LAK on r2SCAN geometries predicts that a Ga atom (neighbours O at 1.81, 1.83, 1.88 and 1.91 Å; nearest metal Zn at 2.85 Å; 4.44 Å from the defect) at an O vacancy (charge +1; the missing O was bonded to 1 Ga and 3 Zn; nearest metals Zn at 1.4 Å, Ga at 1.6 Å, Ga at 3.2 Å, Zn at 3.2 Å and Ga at 3.6 Å) in amorphous indium gallium zinc oxide with an atomic ratio of In:Ga:Zn = 1:3:2 (remark: a learned potential made the glass; this form is never the stable one in HSE06) has an integrated s spin density within the atom's PAW sphere of 0.001 electrons, a p spin population ρp inside the atom's PAW sphere of 0.001 electrons and a d-projected spin population within the atomic PAW sphere of 0.001 electrons.